{"formula": "three-coordinated Ge defect (2 × Ge, 1 × O neighbors) near the interface of Ge(001) with Al2O3", "case": "0.3 Å into the Ge from interface 2, the lower (001) face of Ge against Al2O3, total charge 0, reaction: Ge-H + H′2 → Ge-H′ + HH′", "xc": "RPBE", "remark": "one path at one site in one model; more than one step, with one saddle converged; not checked against measurements", "E(TS) w.r.t. isolated passivated site (q = 0) + gas-phase H2 [eV]": 2.26}